Computed values

Crystal; Space group; System; Method; Remark; Result
amorphous phase of In-Ga-Zn-O with 2:1:3 cation stoichiometry; -; "Zn atom (bonded to 5 O; 3.11 Å from the defect) at an O vacancy (charge 0; the missing O was bonded to 1 In and 2 Zn; nearest metals In at 1.2 Å, Zn at 2.3 Å, Zn at 2.4 Å, In at 3.0 Å and Zn at 3.1 Å)"; HSE06 on r2SCAN geometries; "such values missed their lab check; a learned potential made the glass; includes a lasting rearrangement of the glass"; nuclear quadrupole coupling constant C_Q of ⁶⁷Zn -15.4 MHz
α-Al2O3; R-3c; N on O's site next to interstitial H, in its lowest form at each charge; DFT-HSE06; "the pair may not be bound; not checked against measurements"; "(0/-2) charge transition level above the VBM at -1.5% hydrostatic volume change 6.951 eV; (0/-2) charge transition level above the VBM at +1.5% hydrostatic volume change 6.812 eV; (0/-2) charge transition level above the VBM at -2% biaxial strain in the (001) plane 7.155 eV; (0/-2) charge transition level above the VBM at +2% biaxial strain in the (001) plane 6.402 eV; thermodynamic transition level (0/-2) relative to the valence band maximum, uniaxial stress along [100] giving -1% strain, energetically preferred orientation 6.919 eV; thermodynamic transition level (0/-2) relative to the valence band maximum, uniaxial stress along [100] giving +1% strain, energetically preferred orientation 6.791 eV"
gas-phase reaction Si(OCH3)3(CH2CH2CH3) + HOSiH2OSiH2OH → Si(OCH3)2(CH2CH2CH3)(OSiH2OSiH2OH) + CH3OH; -; "path: proton relay through the neighboring OH; second reactant: a molecular model of a pair of neighbouring silanols; surface modeled: silica"; ωB97X-D3(BJ); -; "ΔS‡(298 K, 1 bar) relative to separated reactants on the singlet surface -260.9 J/(mol K); ΔZPVE from the separated reactants to the singlet TS 0.0 kJ mol⁻¹"
adsorbed PH3 on the NH-terminated TiN(111) surface, with NH groups occupying all of the next N positions; -; 1.08 intact molecules per nm²; r2SCAN+rVV10; an idealized termination; "surface distortion energy 0.01 eV; E_def(adsorbate) 0.00 eV; adsorbate-surface interaction energy E_int at the adsorbed geometry -0.22 eV; nonlocal dispersion contribution to the adsorption energy -0.14 eV; ΔZPE of adsorption 0.03 eV; largest harmonic wavenumber of the adsorbed species 2394 cm⁻¹"
gas-phase dissociation AlEt2Cl → AlEtCl + C2H5; -; -; ωB97M-V//ωB97X-D3(BJ); not checked against measurements; D_0 3.34 eV
gas-phase reaction ZnMe(dmp) → ZnMe + dmp; -; dmp: 3-dimethylaminopropyl; a collision-limit estimate on CCSD(T)//PBE0-D3(BJ); not checked against measurements; "maximum possible log10 k∞ at 200 °C, k∞ in s⁻¹ -19.1; maximum possible log10 k∞ at 300 °C, k∞ in s⁻¹ -12.3; maximum possible log10 k∞ at 400 °C, k∞ in s⁻¹ -7.5"
zinc-blende SiGe; -; vacancy–hydrogen complex (Va(Si)–H(i)), an ordered alloy, charge 0, Cs symmetry, atom: the defect's H, with 1 Ge as neighbours; DFT-r2SCAN; a nearby empty level may soften the modes too much; "on-site force constant along the stiffest axis (all other atoms fixed) 15.4 eV/Å²; on-site force constant along the intermediate principal axis (all other atoms fixed) 1.15 eV/Å²; on-site IFC (softest axis, other atoms fixed) 1.02 eV/Å²"
polar orthorhombic (Pca21) ZrO2 with Ce on 6.25% of the cation sites; -; (111) film at -1% biaxial strain, one quasi-random Zr30Ce2O64 cell, single domain, axis 1 the long one and 3 along the polarization as counted from fluorite; DFT-PBEsol; not checked against measurements; "elastic stiffness constant C11 375 GPa; elastic stiffness constant C22 377 GPa; elastic stiffness constant C33 363 GPa; elastic stiffness constant C23 133 GPa; elastic stiffness constant C13 125 GPa; elastic stiffness constant C12 158 GPa"
initially clean α-MoO3(010) surface with 7.0 O atoms per nm² each replaced by 2 F; -; 1.29 nm^2 surface supercell; r2SCAN+rVV10; "a rebuilt layer, which a real surface needn't reach; the slab may be too thin"; number of cleaved back bonds in the supercell 6
V_O in amorphous In-Ga-Zn-O (In:Ga:Zn = 5:1:3 at. ratio); -; 168-atom supercell, sample 1; DFT-HSE06; "a learned potential made the glass; not checked against measurements; the RPA puts such levels lower in energy; corrected for the glass's own relaxation"; E_CBM − ε(+2/0), each charge state in its own ground-state site -0.43 eV
gas-phase reaction Si(NEt2)4 → SiH(NEt2)3 + EtN=CHMe; -; -; ωB97M-V//PBE0-D3(BJ); not checked against measurements; "reaction enthalpy at 298 K 153.2 kJ mol⁻¹; ΔG_rxn at 298 K and 1 bar 81 kJ mol⁻¹; ΔG_rxn at 500 K and 1 bar 34 kJ mol⁻¹; ΔG_rxn at 700 K and 1 bar -11 kJ mol⁻¹"
alpha-quartz silicon dioxide; P3221; nitrogen–tin complex (N(O)–Sn(Si)), charge 0, spin 1/2, about C1 symmetry, nucleus: O with 2 Si at 1.62 Å, 2.79 Å from the atom with the most spin; r2SCAN on HSE06 geometries; -; "quadrupolar coupling constant χ of oxygen-17 -4.87 MHz; Voronoi atomic spin population ρ 0.008 electrons"
IGZO; P2/m; nitrogen–zinc complex (N(O)–Zn(Ga)), Ga and Zn ordered in rows, charge +3, spin 1/2, on the O site with 1 Ga and 3 In at a mean 2.15 Å, about C1 symmetry, nucleus: In with 6 O at 2.12 to 2.32 Å, 3.07 Å from the atom with the most spin; r2SCAN on HSE06 geometries; -; "NQCC of ¹¹⁵In 176 MHz; Voronoi atomic spin population ρ 0.004 electrons"
AsH2⁻ formation through loss of neutral NH2 in DEA to gaseous AsH2(NH2); -; -; B2GP-PLYP-D3(BJ)//ωB97X-D3(BJ); not checked against measurements; thermodynamic energy threshold E_thr at 0 K 1.53 eV
an O vacancy with added 2 H near the interface of amorphous Al2O3 on bixbyite In2O3(001); -; 7.3 Å into the bixbyite In2O3 from interface 1; TASK; "one site in one model; the passivant doesn't stay bonded at the defect; an unsure charge correction; the same calculation in HSE06 missed its lab check"; ε(+4/+2) − E_VBM of bixbyite In2O3 1.51 eV
w-Al0.67Sc0.33N:La with La at 8.33% of cation sites; -; (0001) film, 0% biaxial strain, one Al28Sc16La4N48 SQS; r2SCAN+rVV10; -; "mean qB(Al) 2.48 e; mean qB(Sc) 1.88 e; mean qB(La) 1.79 e; mean qB(N) -2.22 e"